DFT results

MACE-MPA-0 (machine-learned potential) run on monoclinic Sc₈ZnCuSe₂S₄ (No. 12) finished: atomic volume = 18.7 A^3/atom
r²SCAN run on tetragonal Nb-Rh-In compound Nb₂Rh₂In (No. 139) finished: atomic volume = 16.9 A^3/atom